Computed values

* clean hexagonal La$_{2}$O$_{3}$(0001), C atom (in C5H7O2; bonded to 3 H and C; one of 2 alike) of reacted acetylacetone (enol) (split into C5H7O2 (on La) and H (on O)), at a coverage of 0.83/nm²: r2SCAN ΔSCF on r2SCAN+rVV10 geometries (remark: not checked against measurements; other products may be lower) initial-state part of the C 1s shift (relative to C bonded to 3 H and C in gaseous Hacac, a mean over 2 such atoms) 0.06 eV